Q: What does LC-ωPBE-D3(BJ)/SMD//B3LYP-D4 give for the aqueous oxidation of the Ge-Si bond of Ge(OH)3-SiH3 (a cluster model of SiGe) by H2O2 with HCl (3 further explicit waters, etchant at 1 mol/L, its parts already together, multistep oxidation) (remark: this method missed its lab check; ωB97M-V's barriers for Ge and SiGe are far above those from measured etch rates)?
A: The Gibbs free energy of activation ΔG‡ at 25 °C for the greatest climb from the reactants or any previously reached minimum (whether or not on the path) is 109.8 kJ/mol and the base-10 logarithm of the per-bond Eyring rate in s⁻¹ at 25 °C and a pre-associated etchant concentration of 1 mol L⁻¹ is -6.4.

Q: What does HSE06 on r²SCAN+rVV10 geometries give for Ge-substituted ZnO in the rocksalt structure (cation-site occupancy: 2.08% Ge, 2.08% compensating vacancies) (stress-free, one quasi-random Zn46GeO48 cell) (remark: this method missed its lab check)?
A: The calculated energy gap (counting any defect levels) is 2.77 eV.

Task: estimate the transition-state theory with Eckart tunneling on PW6B95-D3(BJ)//ωB97X-D3(BJ) result for the gas-phase abstraction Co(EtCp)2 + CH3 → Co(cyclo[C(CHCH3)CHCHCHCH])(EtCp) + CH4 (remark: not checked against measurements).
Answer: log10 of the bimolecular rate constant in cm³/(molecule·s) at 100 °C (high-pressure limit) -15.3, log10 of the bimolecular rate constant in cm³/(molecule·s) at 200 °C (high-pressure limit) -14.9, log10 of the bimolecular rate constant in cm³/(molecule·s) at 300 °C (high-pressure limit) -14.5 and log10 of the bimolecular rate constant in cm³/(molecule·s) at 400 °C (high-pressure limit) -14.3

Q: What does r²SCAN-D4//ωB97X-D3(BJ) give for the pre-reactive complex of the abstraction Hf(CH₃O)₄ + Br → Hf(CH₃O)₃(HCHO) + HBr in the gas phase (doublet) (remark: not checked against measurements)?
A: The H(298 K) − ΣH(free reactants, 298 K) is -58.2 kJ/mol.